Calculated properties

rhombohedral KLa12Sn2VO24 (R3, #146) was studied in HSE06, where its calculated band-gap energy equals 1.82 eV.
Within r²SCAN+rVV10, trigonal MoB2S4 (P3m1, #156) is found to have a calculated band-gap energy of 1.37 eV.
Within HSE06, triclinic Nd28C2O41 (P-1, #2) (remark: 4f levels left out) is found to have a calculated band-gap energy of 4.53 eV.
Within r2SCAN, rhombohedral Ba3Sr3ScInIr2O12 (R32, #155) is found to have a calculated band-gap energy of 2.05 eV.
Within evGW0, Ge3F8 (P21/c) is found to have a calculated band-gap energy of 8.16 eV.
tetragonal Ir19Al17Si25 (I-4m2, #119) was studied in r2SCAN, where its calculated band-gap energy equals 0.00 eV.
Within r2SCAN, cubic TcBe4Si (F-43m, #216) is found to have a calculated band-gap energy of 0.00 eV.
Within HSE06, calcite-type scandium borate is found to have a calculated band-gap energy of 6.30 eV.
Sr6Pb12(OH)4S15Br2 (C2/m) was studied in HSE06, where its calculated band-gap energy equals 1.42 eV.
trigonal TiPd2CuIn2 (P-3m1, #164) was studied in HSE06, where its calculated band-gap energy equals 0.00 eV.
Within r2SCAN, trigonal TiNbMo (P3m1, #156) is found to have a calculated band-gap energy of 0.00 eV.
SrNpO4 (Cmmm) was studied in r2SCAN, where its calculated band-gap energy equals 1.55 eV.